We ran LAK on Cd5SSe2Te2 [R3m] and found that its calculated energy band gap is 0.00 eV.